Simulation summary

| crystal | symmetry | case | theory | remark | result |
|---|---|---|---|---|---|
| protolytic elimination of HCl from BCl2F + HF to form BClF2 in the gas phase | - | - | ωB97X-D3(BJ) | - | r(B–F) for the bond formed in the first product 1.32 Å; MBO(B–F) for the new bond in the first product 1.26; Hirshfeld stockholder charge on the first product's boron atom 0.34 e; d(H–Cl) of the new bond in the second product 1.28 Å; MBO of the newly formed H–Cl bond in product 2 0.99 |
| amorphous Ga-Zn-O with Ga:Zn = 1:2 | - | Zn atom (bonded to 4 O; 3.36 Å from the defect) at an O vacancy (charge +2; the missing O was bonded to 2 Ga and 2 Zn; nearest metals Zn at 2.1 Å, Ga at 2.2 Å, Ga at 2.5 Å, Zn at 2.6 Å and Zn at 3.1 Å) | LAK on r2SCAN geometries | such values missed their lab check; a learned potential made the glass; includes a lasting rearrangement of the glass | C_Q(⁶⁷Zn) 33.6 MHz |
| *CH2CC → *CHCC + *H on the Hf/N-terminated HfN(100) facet | - | - | r2SCAN+rVV10//rev-vdW-DF2 | the same calculation in rev-vdW-DF2 missed its lab check | activation barrier relative to the adsorbed reactant 1.27 eV |
| In-Ga-Zn oxide (amorphous, 3:1:1 metal atomic ratio) | - | O atom (neighbours In at 2.01 Å (which has 4 O), In at 2.14 Å (5 O), In at 2.24 Å (6 O); 2.52 Å from the defect) at an O vacancy (charge 0; the missing O was bonded to 2 In and 1 Ga; nearest metals In at 1.6 Å, Ga at 1.7 Å, In at 2.2 Å, In at 3.1 Å and Zn at 3.5 Å) | HSE06 ΔSCF on r2SCAN geometries | not checked against measurements; a learned potential made the glass | XPS chemical shift ΔE_b of the O 1s level relative to its mean in the defect-free film 0.02 eV |
| Cu | Fm-3m | Co-C pair (Co on Cu's site and interstitial C), 108-site supercell, 4.03 Å apart, sharing 1 host neighbour, C beside 6 Cu | r2SCAN meta-GGA | - | d_min(C-Cu) 1.91 Å |
| bare Rh(111) surface | - | O atom (in Cl2MoO; bonded to Mo, and to Rh of the surface) of reacted MoOCl4 (split into Cl2MoO (on Rh) and 2 × Cl (on Rh)), coverage 1.01 per nm² | RPBE ΔSCF on r2SCAN+rVV10 geometries | its lab check passed, but had no case like this; other products may be lower | O 1s core-level binding energy relative to E_F (calibrated against one experimental peak) 530.28 eV |
| breaking of the Ta-O bond in a cluster model of Ta2O5, TaO(OH)2-OTaO(OH)2, on reaction with HF in the aqueous phase | - | 2 further explicit waters, etchant at 1 mol/L, a path on which the metal first binds the new group | r2SCAN-D4/SMD//B3LYP-D4 | this method missed its lab check; in ωB97M-V/SMD it lies below a neighboring minimum, so is no barrier from that side; includes the metal's uptake of water; the metal may hold too few waters; forms with a further bridge, which can be much lower, were left out | Gibbs free energy of the first transition state (Ta-F bond formation and H transfer) relative to the separated reactants at 25 °C -47.1 kJ mol⁻¹ |
| the product complex of the gas-phase ligand exchange PtCl2(CO)2 + Ga(CH3)3 → Pt(CH3)Cl(CO)2 + Ga(CH3)2Cl | - | singlet | PBE0-D3(BJ)//ωB97X-D3(BJ) | not checked against measurements | ΔH_298 with respect to the isolated reactants -141.7 kJ mol⁻¹ |
| α-GaN | - | Mn_Ga–P_N complex, charge 0, C3v symmetry | r2SCAN meta-GGA | - | bond length r(P–Mn) in the defect centre 2.213 Å; total spin magnetic moment 4 μB |
| rutile GeO2 | - | Y_Ge, net spin 2 μB at charge +1 and 1 μB at charge 0 | HISS | from an extrapolated curve; such barriers missed their lab check, and real ones can be far lower | classical thermal barrier for electron capture from the 1D configuration-coordinate model, starting charge state +1 1.23 eV; nonradiative electron capture barrier in the Marcus approximation, charge state +1 before capture 1.27 eV; Marcus hole-capture barrier, q = 0 0.10 eV |
| amorphous In2O3 | - | O atom (neighbours In at 2.11 Å (which has 5 O), In at 2.14 Å (6 O), In at 2.18 Å (5 O); 3.76 Å from the defect) at an O vacancy with one H 2.5 Å away (charge -1; as H on metal; the missing O was bonded to 3 In; the metals nearest to the vacant site are In at 1.7 Å, In at 2.0 Å, In at 2.5 Å, In at 3.3 Å and In at 4.0 Å) | HSE06 on r2SCAN geometries | such values missed their lab check; a learned potential made the glass; it may ionize in a larger cell; metals trap two of the electrons, and in HSE06 such forms are almost never as stable as charge +1 | ¹⁷O QCC (C_Q) 5.12 MHz; asymmetry parameter η of the electric field gradient tensor 0.54 |
| CH3CHI adsorbed on Cl-precovered Ru(0001) with 5.9 Cl atoms per nm² | - | 1.02 nm² cell | rev-vdW-DF2 | - | sum of net atomic Bader charges over the adsorbate -0.02 e; ΔΦ (after minus before adsorption) -0.32 eV; top harmonic vibrational frequency of the adsorbed species 3049 cm⁻¹ |